We ran r2SCAN+rVV10 on a C atom (in C4H8O; bonded to 2 H and 2 C; C-C 1.51 to 1.52 Å) of reacted butanal (inserted into a surface Si-O bond) on a-SiO2 (4.1 OH/nm²) (adsorbate coverage of 0.69 per nm²) (remark: one small patch, and a learned potential made the glass; the surface is metastable, as it has a lower form; other products may be lower) and found that its smallest bonded C–H distance is 1.09 Å, its largest bond length d(C–H) is 1.10 Å and its height h above the top non-H atom of the adsorbate-free slab is 0.3 Å.
We ran r2SCAN+rVV10 on a C atom (bonded to 3 H and N; one of 6 alike) of intact adsorbed ZrCp(NMe2)3 on hydroxyl-covered monoclinic HfO2(-111) with OH densities of 2.3 nm⁻² (terminal) and 2.3 nm⁻² (bridging) (adsorbate coverage of 0.76 per nm²) and found that its smallest bonded C–H distance is 1.09 Å, its largest bond length d(C–H) is 1.10 Å, its r(C-N) is 1.45 Å and its height h above the top non-H atom of the adsorbate-free slab is 2.7 Å.
We ran r2SCAN+rVV10 on a C atom (bonded to 3 H and N; one of 8 alike) of intact adsorbed Hf(NMe2)4 on Ir(111) with a quarter monolayer of O adsorbed at fcc hollows in a (2×2) pattern (adsorbate coverage of 0.98 per nm²) and found that its smallest bonded C–H distance is 1.09 Å, its largest bond length d(C–H) is 1.10 Å, its r(C-N) is 1.48 Å and its height h above the top non-H atom of the adsorbate-free slab is 1.7 Å.
When a C atom (bonded to 3 H and N; one of 3 alike) of intact adsorbed NMe3 on uncovered (0001) face of ruthenium (adsorbate coverage of 0.99 per nm²) is calculated with r2SCAN+rVV10, the smallest bonded C–H distance is 1.09 Å, the largest bond length d(C–H) is 1.10 Å, the r(C-N) is 1.48 Å and the height h above the top non-H atom of the adsorbate-free slab is 2.9 Å.
When a C atom (in C2H6Al; bonded to 3 H and Al) of reacted AlMe3 (split into C2H6Al (on Al and N) and CH3 (on Al)) on clean AlN(10-10) (adsorbate coverage of 1.08 per nm²) is calculated with r2SCAN+rVV10 (remark: other products may be lower), the smallest bonded C–H distance is 1.09 Å, the largest bond length d(C–H) is 1.10 Å, the r(C-Al) is 1.95 Å and the height h above the top non-H atom of the adsorbate-free slab is 2.9 Å.
We ran r2SCAN+rVV10 on a C atom (bonded to 3 H and N; one of 6 alike) of intact adsorbed SiH(NMe2)3 on uncovered (111) face of copper (adsorbate coverage of 1.14 per nm²) and found that its smallest bonded C–H distance is 1.09 Å, its largest bond length d(C–H) is 1.11 Å, its r(C-N) is 1.45 Å and its height h above the top non-H atom of the adsorbate-free slab is 3.2 Å.
We ran r2SCAN+rVV10 on a C atom (bonded to 3 H and N; one of 4 alike) of gaseous tetrakis(ethylmethylamido)tin (Sn(NEtMe)4) (gas phase, single molecule) and found that its smallest bonded C–H distance is 1.09 Å, its largest bond length d(C–H) is 1.10 Å and its r(C-N) is 1.45 Å.
When a C atom (in C4H12NSi; bonded to 2 H, N and C; one of 2 alike) of the adsorbed product of the step O-H* + SiH2(NEt2)2 → O-SiH2(NEt2)* + HNEt2 on (0001)-oriented α-Al2O3 with its surface hydroxylated to 15.3 bridging OH per nm² (adsorbate coverage of 0.73 per nm²) is calculated with r2SCAN+rVV10 (remark: the product may have lower forms), the smallest bonded C–H distance is 1.09 Å, the largest bond length d(C–H) is 1.10 Å, the r(C-N) is 1.47 Å, the r(C-C) is 1.52 Å and the height h above the top non-H atom of the adsorbate-free slab is 3.1 Å.
We ran r2SCAN+rVV10 on a C atom (bonded to 2 H, C and Al, and to Ru of the surface; C-C 1.53 Å, C-Al 2.20 Å, C-surface Ru 2.32 Å) of intact adsorbed AlEt3 on clean RuAl(110) (adsorbate coverage of 1.00 per nm²) and found that its smallest bonded C–H distance is 1.09 Å, its largest bond length d(C–H) is 1.12 Å and its height h above the top non-H atom of the adsorbate-free slab is 2.4 Å.
When a C atom (in C2H6N; bonded to 3 H and N; C-N 1.44 Å) of reacted Zr(NMe2)4 (split into C6H18N3Zr (on O and Zr) and C2H6N (on Zr)) on bare monoclinic ZrO2(-111) (coverage 0.75 per nm²) is calculated with r2SCAN+rVV10 (remark: other products may be lower), the smallest bonded C–H distance is 1.09 Å, the largest bond length d(C–H) is 1.11 Å and the height h above the top non-H atom of the adsorbate-free slab is 1.6 Å.
When a C atom (in C4H12NSi; bonded to 2 H, N and C; one of 2 alike) of the adsorbed product of the step N-H* + SiH2(NEt2)2 → N-SiH2(NEt2)* + HNEt2 on (0001) surface of β-Si3N4 with NH2 and NH coverages of 6.0 and 6.0 nm⁻² (adsorbate coverage of 0.67 per nm²) is calculated with r2SCAN+rVV10 (remark: the product may have lower forms), the smallest bonded C–H distance is 1.09 Å, the largest bond length d(C–H) is 1.10 Å, the r(C-N) is 1.46 Å, the r(C-C) is 1.53 Å and the height h above the top non-H atom of the adsorbate-free slab is 2.4 Å.
When a C atom (in C12H33HfN4; bonded to 3 H and N; one of 4 alike) of reacted Hf(NEtMe)4 (turned into C12H33HfN4 (with H from the slab, on O)) on Si(100)-(2×1) with one OH and one H coadsorbed on each dimer in a non-alternating arrangement along the row (adsorbate coverage of 0.42 per nm²) is calculated with r2SCAN+rVV10 (remark: other products may be lower), the smallest bonded C–H distance is 1.09 Å, the largest bond length d(C–H) is 1.10 Å, the r(C-N) is 1.45 Å and the height h above the top non-H atom of the adsorbate-free slab is 0.8 Å.
When a C atom (bonded to 2 H, N and C) of intact adsorbed (3-dimethylaminopropyl)dimethylindium on clean surface of InGaZnO4 in the amorphous phase (adsorbate coverage of 0.86 per nm²) is calculated with r2SCAN+rVV10 (remark: one small patch, and a learned potential made the glass; partly dissociated, with a bond stretched by over 18%; at best metastable, as a reacted form is lower), the smallest bonded C–H distance is 1.09 Å, the largest bond length d(C–H) is 1.10 Å, the r(C-N) is 1.49 Å, the r(C-C) is 1.52 Å and the height h above the top non-H atom of the adsorbate-free slab is 2.1 Å.
We ran r2SCAN+rVV10 on a C atom (bonded to 3 H and Si; one of 3 alike) of intact adsorbed SiMe3Cl on clean MgO(100) (adsorbate coverage of 0.71 per nm²) (remark: at best metastable, as a reacted form is lower) and found that its smallest bonded C–H distance is 1.09 Å, its largest bond length d(C–H) is 1.10 Å, its r(C-Si) is 1.86 Å and its height h above the top non-H atom of the adsorbate-free slab is 3.1 Å.
We ran r2SCAN+rVV10 on a C atom (in CH3; bonded to 3 H, and to 3 Mo of the surface) of the adsorbed product of the step Pt(MeCp)Me3 → Pt(MeCp)Me2* + Me* on bare Mo(110) (coverage 0.89 per nm²) (remark: the product may have lower forms) and found that its smallest bonded C–H distance is 1.10 Å, its largest bond length d(C–H) is 1.13 Å, its minimum C–Mo bond distance to the substrate is 2.34 Å, its d_max(C–Mo) to the surface is 2.39 Å and its height h above the top non-H atom of the adsorbate-free slab is 1.8 Å.
We ran r2SCAN+rVV10 on a C atom (in C2H5S; bonded to 3 H and C) of reacted EtSH (split into C2H5S (on Ga) and H (on N)) on clean GaN(10-10) (adsorbate coverage of 1.01 per nm²) (remark: other products may be lower) and found that its smallest bonded C–H distance is 1.09 Å, its largest bond length d(C–H) is 1.10 Å, its r(C-C) is 1.52 Å and its height h above the top non-H atom of the adsorbate-free slab is 2.7 Å.
When a C atom (in C2H6In; bonded to 3 H and In, and to Ti of the surface) of reacted InMe3 (split into C2H6In (on Si and Ti) and CH3 (on Si)) on clean C54-TiSi2(001) (adsorbate coverage of 0.64 per nm²) is calculated with r2SCAN+rVV10 (remark: the thin slab distorts; the surface is metastable, as it has a lower form; other products may be lower), the smallest bonded C–H distance is 1.09 Å, the largest bond length d(C–H) is 1.11 Å, the r(C-In) is 2.28 Å, the interatomic distance of the C-Ti bond (adsorbate to substrate) is 2.46 Å and the height h above the top non-H atom of the adsorbate-free slab is 2.5 Å.
We ran r2SCAN+rVV10 on a C atom (in C3H9Si; bonded to 3 H and Si; one of 3 alike) of the adsorbed product of the step SiMe3(NMe2) → SiMe3* + NMe2* on uncovered (111) face of aluminum (adsorbate coverage of 0.91 per nm²) (remark: the product may have lower forms) and found that its smallest bonded C–H distance is 1.09 Å, its largest bond length d(C–H) is 1.10 Å, its r(C-Si) is 1.88 Å and its height h above the top non-H atom of the adsorbate-free slab is 3.6 Å.
When a C atom (bonded to 2 H, C and Al, and to Co of the surface) of intact adsorbed AlEt3 on bare CoSi2(111), ending in a Si-Co-Si trilayer (coverage 0.91 per nm²) is calculated with r2SCAN+rVV10 (remark: at best metastable, as a reacted form is lower), the smallest bonded C–H distance is 1.09 Å, the largest bond length d(C–H) is 1.12 Å, the r(C-C) is 1.54 Å, the r(C-Al) is 2.28 Å, the interatomic distance of the C-Co bond (adsorbate to substrate) is 2.17 Å and the height h above the top non-H atom of the adsorbate-free slab is 2.0 Å.
We ran r2SCAN+rVV10 on a C atom (in C2H6N; bonded to 3 H and N; one of 2 alike) of reacted SiMe3(NMe2) (split into C3H9Si (on N) and C2H6N (on Ta)) on TaN(100) (cubic, clean, distorted) (adsorbate coverage of 0.65 per nm²) (remark: the thin slab distorts; the surface is metastable, as it has a lower form; other products may be lower) and found that its smallest bonded C–H distance is 1.09 Å, its largest bond length d(C–H) is 1.12 Å, its r(C-N) is 1.45 Å and its height h above the top non-H atom of the adsorbate-free slab is 2.2 Å.
When a C atom (bonded to 3 H and O) of intact adsorbed SiMe3(OMe) on uncovered (110) face of tungsten (adsorbate coverage of 0.88 per nm²) is calculated with r2SCAN+rVV10, the smallest bonded C–H distance is 1.09 Å, the largest bond length d(C–H) is 1.11 Å, the r(C-O) is 1.44 Å and the height h above the top non-H atom of the adsorbate-free slab is 2.9 Å.
We ran r2SCAN+rVV10 on a C atom (bonded to 3 H and N; one of 2 alike) of gaseous N,N'-diisopropyl-N'',N''-dimethylguanidine (Hguan) (gas phase, single molecule) and found that its smallest bonded C–H distance is 1.09 Å, its largest bond length d(C–H) is 1.10 Å and its r(C-N) is 1.45 Å.
We ran r2SCAN+rVV10 on a C atom (in C8H10O2Ru; bonded to 3 H and C; one of 2 alike) of the adsorbed product of the step Ru(dmbd)(CO)3 → Ru(dmbd)(CO)2* + CO* (dmbd = 2,3-dimethylbutadiene) on uncovered (111) face of rhodium (adsorbate coverage of 1.01 per nm²) (remark: the product may have lower forms) and found that its smallest bonded C–H distance is 1.09 Å, its largest bond length d(C–H) is 1.10 Å, its r(C-C) is 1.49 Å and its height h above the top non-H atom of the adsorbate-free slab is 4.7 Å.